formula; symmetry; theory; electron band mass [m_0]
ZnSnO2; Imma; GGA-PBE; 0.31